Calculated properties

Cu₂ZnSiS₂Se₂ [Fmm2], under 8 GPa by LDA -> volume 17.6 Å³ per atom
LaAu₆Si₂ [P4/mmm] by CHGNet 0.3.0 (machine-learned potential) -> volume 19.3 Å³ per atom
Ti₅Ag₃ [P4/mmm] by r²SCAN -> volume 17.1 Å³ per atom
CaMg2CdSe4 [Fmmm] by r²SCAN -> volume 22.8 Å³ per atom